First-principles data

According to GGA-PBEsol, a neutral Fe interstitial in Ba2Fe2OSe2F2 (space group I4/mmm) (36-atom cell) has a DOS near EF (about ±0.4 eV) of 0.448 states/eV per atom, a spin polarization P close to the Fermi level of -59.73 %, a total magnetization of the cell of 33.83 Bohr magnetons and a maximum atom-resolved spin moment of 3.218 Bohr magnetons. At the r2SCAN+SOC level, a neutral vacant Au site (site 2 of 3) in Au-Ag compound Au5Ag (space group P4/mmm, no. 123) (24-atom cell, Ag-rich) (remark: doubtful: it includes the strain energy of another functional's geometry) shows an energy of formation of 0.5 eV. At the r²SCAN level, barium zinc antimonide (BaZn2Sb2) (space group P-3m1, no. 164) shows a volume per atom of 29 Å³/atom. According to TM, wolframite-type GaNbO4(001) surface (12.4 Å film) has a calculated direct band gap of 2.862 eV. At the r2SCAN+rVV10 level, the (001) surface of Rb2ZrCl2I4 (space group C2/m) (12.8 Å film) shows a specific surface energy of 0.1 J m-2. According to r²SCAN, a neutral H interstitial in SrMg2Pd (space group Cmcm) (32-atom cell, from the pure elements) has an energy of formation of -0.5 eV. At the MS-PBEl level, strontium ruthenium rhodium germanide (Sr2RuRhGe2) (space group P-4m2, no. 115) shows a DOS near EF (about ±0.4 eV) of 0.514 states/eV per atom. According to GGA-PBEsol, Al2AuCo2IrMn2 (space group P-4m2, no. 115) has a volume per atom of 13 Å³/atom. According to GGA-PBEsol, a Tl substitutional on Mg in Mg-Pt compound Mg2Pt (space group I4/mcm, no. 140) (1 in 16) has an energy of substitution of 0.8 eV. According to r²SCAN, As5P3Zn4 (space group P1, no. 1) has a ΔHf of -0.2 eV atom⁻¹. According to HSE06, the (100) face of calcium manganese iron silicide (CaMnFeSi2) (space group I-4m2, no. 119) (7.7 Å film) has a DOS near EF (about ±0.2 eV) of 0.353 states/eV per atom and a maximum atom-resolved spin moment of 3.808 Bohr magnetons. According to OFR2, barium uranium cobalt oxide (Ba2UCoO6) (space group Fm-3m, no. 225) (remark: doubtful) has a volume per atom of 13 Å³/atom. According to HSE06, the (001) face of strontium chromium nitride (Sr2CrN3) (space group P-1, no. 2) (6.0 Å film) has a mean distance to the closest neighbouring atom of 1.987 Å, a slab thickness between the outermost nuclei of 4.791 Å and a minimum interatomic distance of 1.643 Å. At the r2SCAN+rVV10 level, an As substitutional on Te (next to 3 Sb) in GeSb2Se2Te2 (space group Cm, no. 8) (1 in 12) shows an energy of substitution of 0.3 eV. According to GGA-PBEsol, a Sb substitutional on S (5-fold site) in strontium tin sulfide (SrSnS3) (space group Cmcm, no. 63) (1 in 18) (remark: doubtful: it relaxed to a cell whose proportions differ from the given one's by over 8%) has a total magnetization of the cell of 0.662 Bohr magnetons and a maximum atom-resolved spin moment of 0.182 Bohr magnetons. At the r²SCAN level, the (100) face of Ba-Cu-Sn compound BaCuSn3 (space group I4mm, no. 107) (7.3 Å film) shows a work function of 3.7 eV. According to GGA-PBEsol, the (100) face of Zr-Co-Cu compound ZrCoCu2 (space group I4/mmm, no. 139) (5.4 Å film) has a specific surface energy of 2.4 J m-2. According to GGA-PBEsol, SbSc2Se(100) surface (space group Pnma, no. 62) (13.5 Å film) has a work function of 4.2 eV. According to PBEsol+DMFT, the (010) surface of Co3NiCu3 (space group Imm2) (3.5 Å film) has a maximum long-time d-shell magnetic moment in the paramagnetic phase of 1.410 Bohr magnetons, a maximum equal-time d-shell moment of 1.786 Bohr magnetons and a quasiparticle mass renormalization of 4.564. According to HISS, a neutral vacant Ga site (site 1 of 4) in Al4AsGa4N7 (space group Cm, no. 8) (32-atom cell) (remark: doubtful: a missing or small moment may come from starting with too little spin, or none) has a DOS near EF (about ±0.4 eV) of 0.131 states/eV per atom. According to MACE-MPA-0 (machine-learned potential), thorium lead iodide (ThPbI6) (space group P-31c, no. 163) has a ΔHf of -1.2 eV atom⁻¹. At the r2SCAN+SOC level, the (100) face of Y-Pt-In compound Y2Pt2In3 (space group C2/m, no. 12) (9.5 Å film) shows a DOS near EF (about ±0.2 eV) of 0.621 states/eV per atom. According to LDA, the (100) face of scandium ruthenium cobalt phosphide (ScRuCoP2) (space group I-4m2, no. 119) (7.6 Å film) has a DOS near EF (about ±0.2 eV) of 0.650 states/eV per atom. At the HLE16 level, a freestanding sheet of bismuth telluride (Bi2Te3) shows an E_vac − E_VBM of 6.5 eV. At the AM05 level, Hf substituting for Zr in ZrTi3Au4 (space group P4mm) (1 in 4) (remark: doubtful: it includes the strain energy of another functional's geometry) shows an energy of substitution of -0.1 eV. At the GGA-PBEsol level, a neutral Pt vacancy in ScRhPtZn (space group F-43m) (32-atom cell) (remark: doubtful) shows a DOS near EF (about ±0.4 eV) of 0.409 states/eV per atom. According to PET-MAD-S 1.6 (machine-learned potential), the Sr-Mg-Pd compound SrMgPd (space group Pnma, no. 62) (remark: without LO-TO splitting) has a highest optical phonon frequency at Γ of 232 cm⁻¹. According to GGA-PBEsol, a Ta substitutional on Zr in barium zirconium oxide (BaZrO3) (space group Imma, no. 74) (1 in 8) has an energy of substitution of 2.0 eV. At the GGA-PBEsol level, the Mn-Fe-Co compound Mn2Fe9Co5 (space group P4/mmm, no. 123) shows a DOS near EF (about ±0.4 eV) of 0.920 states/eV per atom, a spin polarization P close to the Fermi level of 4.05 % and a maximum atom-resolved spin moment of 2.534 Bohr magnetons. At the r²SCAN level, vanadium molybdenum silicide (VMo4Si3) (space group I4/mcm, no. 140) shows an a-axis length of 9.608 Å, a unit-cell edge length c of 4.813 Å, a calculated density of 7.759 g/cc, a mean distance to the closest neighbouring atom of 2.506 Å and a minimum interatomic distance of 2.406 Å. According to SevenNet-l3i5 (machine-learned potential), manganese iridium silicide (Mn2IrSi) (space group F-43m, no. 216) has a lowest q = 0 optical phonon frequency ν_opt (minus sign if imaginary) of 103.9 cm⁻¹. At the optB88-vdW level, damiaoite (In2Pt) shows a DOS near EF (about ±0.4 eV) of 0.416 states/eV per atom.